Calculated properties

InGaZnO4 (R3m) with [Ta_In] = 7.7×10²⁰ cm⁻³ (6.25% of all In sites), host crystal with unmixed Ga and Zn layers at its undoped r2SCAN lattice constants, regularly spaced neutral dopants, without spin-orbit effects by LAK on r2SCAN geometries (remark: not checked against measurements) -> mean energy of the Ta d level in the conduction band (above the valence band edge) 3.75 eV, bottom of the Ta d level in the conduction band (above the valence band edge) 3.44 eV, top of the Ta d level in the conduction band (above the valence band edge) 4.01 eV, filling of the Ta d level in the conduction band 0.0 %, share on Ta of the Ta d level in the conduction band 58 %